amorphous Al2O3 surface bearing 7.2 OH groups per nm², inhibitor layer of ethanol (bound by EtOH + OH* → C2H5O* + H2O), 1.11 nm² cell by ωB97M-V//r2SCAN+rVV10 (remark: r2SCAN+rVV10 missed its lab check on layers' densities and losses; one patch of a glass that a learned potential made; the slab has a lower form) -> saturation coverage (until sites run out or further molecules gain over 0.6 eV less than the first) 6.3 molecules per nm²
clean TiN(100), inhibitor layer of diethyl sulfide (bound by Et2S → C2H5S* + C2H5*), 1.78 nm² cell by optB88-vdW//r2SCAN+rVV10 (remark: r2SCAN+rVV10 missed its lab check on layers' densities and losses) -> saturation coverage (until sites run out or further molecules gain over 0.5 eV less than the first) 2.2 molecules per nm²
clean TiSi2(001) with the C54 structure, inhibitor layer of acetic acid (bound by AcOH → C2H3O2* + H*), 1.57 nm² cell by rev-vdW-DF2//r2SCAN+rVV10 (remark: r2SCAN+rVV10 missed its lab check on layers' densities and losses; the slab has a lower form) -> saturation coverage (until sites run out or further molecules gain over 1.5 eV less than the first) 3.8 molecules per nm²
bare tungsten(110), inhibitor layer of HCOOH (bound by HCOOH → CHO2* + ½ H2), 1.48 nm² cell by rev-vdW-DF2//r2SCAN+rVV10 (remark: r2SCAN+rVV10 missed its lab check on layers' densities and losses; its electronic state is in doubt; the full layer is bonded otherwise than a lone molecule) -> saturation coverage (until sites run out or further molecules gain over 1.8 eV less than the first) 7.4 molecules per nm²